Simulation summary

crystal & system & theory & remark & ground-state intrinsic atomic orbital (IAO) charge on the hafnium atom [e] \\
\hline
amorphous HfO2 on amorphous InGaZnO4 & Hf atom (bonded to 6 O at 2.02 to 2.35 Å; bonded to the added O; 0.5 Å into the amorphous HfO2 from the interface) at interstitial O (charge 0; 0.5 Å into the amorphous HfO2 from the interface) in a stack & hybrid DFT (HSE06) & one small model of the interface & 1.61 \\